Simulation summary

Compound, Symmetry, Case, Theory, Remark, Structural energy difference relative to the P3m1 form [meV atom⁻¹]
2H-SiC, P63mc, started as wurtzite, MEAM (force field), -, 4.74
ordered In0.5Al0.5N, I-42d, -, GGA-PBE, -, -91.79
4H-ZnS, P63mc, -, GGA-PBE, doubtful: it includes the strain energy of another functional's geometry, -0.37